Computed values

Formula; Case; Functional; Remark; net Ni atom uptake per ALD cycle at 300 °C [atoms/nm²]; net Si atom uptake per ALD cycle at 300 °C [atoms/nm²]
thermal ALD of NiSi from Ni(N,N'-dimethylacetamidinate)2 followed by Si2H6 on the Ni/Si-terminated NiSi(010) surface (cell axes ordered b < a < c); doses: 10 Pa for 2 s then 100 Pa for 10 s, with 5 s purges, Me-amd: N,N'-dimethylacetamidinate; a mean-field microkinetic model on RPBE//rev-vdW-DF2 (worse than guessing on published processes); "this model missed its lab check; may include a sideways shift of the top layer, which this method favours; growth from the precursor alone may be false; the precursor already loosens a ligand as it lands; the model has no sink for the precursor's carbon, so any that stays limits growth; saturation is unsure, as dense layers rebuild the surface; unlimited, CVD-like growth from an endless supply of gas, with solid C favoured"; 240; 250